Calculated properties

monoclinic As2Te3, interstitial K by r2SCAN+rVV10 (remark: this charge state isn't settled) → shortest K–As separation, defect charge +1 2.92 Å
InAl3As4 (space group P-43m), K on In's site, an ordered alloy by DD-RSH-CAM → shortest K–As separation, defect charge -1 2.82 Å, K displacement from the ideal lattice site, charge state -1 0.57 Å, shortest K–As separation, defect charge -2 2.89 Å, K displacement from the ideal lattice site, charge state -2 0.60 Å